First-principles data

Formula, Case, Functional, Work function at a coverage of 0.7 per nm² [eV], Layer-averaged Bader charge of the adsorbates at a surface density of 0.7 nm⁻² [e], Work function at a coverage of 2.2 per nm² [eV], Layer-averaged Bader charge of the adsorbates at a surface density of 2.2 nm⁻² [e], Work function at a coverage of 3.7 per nm² [eV], Layer-averaged Bader charge of the adsorbates at a surface density of 3.7 nm⁻² [e]
"CH* adlayer on C49-TiSi2(021) (Si termination, a < c < b)", cell cross-section 1.36 nm^2, rev-vdW-DF2, 4.78, -1.81, 4.46, -1.81, 4.11, -1.81